## Ti2InH2 (I4/mmm)
r2SCAN meta-GGA results
phonon-limited resistivity at 300 K: 25.9 μΩ cm

## AgNbS₂ (P6₃/mmc)
DFT (PBEsol) results
phonon-limited resistivity at 300 K: 172.3 μΩ cm

## Li₃Pd₂ (R-3m)
r2SCAN meta-GGA results
phonon-limited resistivity at 300 K: 9.2 μΩ cm

## SrNiAsH₂ (P-6m2)
r2SCAN meta-GGA results
phonon-limited resistivity at 300 K: 21.0 μΩ cm

## NbW (Imma)
r2SCAN meta-GGA results
phonon-limited resistivity at 300 K: 6.1 μΩ cm

## Lu₃Si₅H (P-62m)
r2SCAN meta-GGA results
phonon-limited resistivity at 300 K: 29.7 μΩ cm

## LiRh₂Al (Fm-3m)
r2SCAN meta-GGA results
phonon-limited resistivity at 300 K: 5.0 μΩ cm

## Li₅In₂Al₂ (P-3m1)
r2SCAN meta-GGA results
phonon-limited resistivity at 300 K: 10.9 μΩ cm

## Nb2Te (P4/nmm)
r2SCAN meta-GGA results
phonon-limited resistivity at 300 K: 176.4 μΩ cm

## Ti₂TcB₂ (P4/mbm)
DFT (PBEsol) results
phonon-limited resistivity at 300 K: 9.7 μΩ cm

## SrIn2 (P63/mmc)
DFT (PBEsol) results
phonon-limited resistivity at 300 K: 31.8 μΩ cm

## CaAg₁₀P₂ (I4/mmm)
r2SCAN meta-GGA results
phonon-limited resistivity at 300 K: 11.2 μΩ cm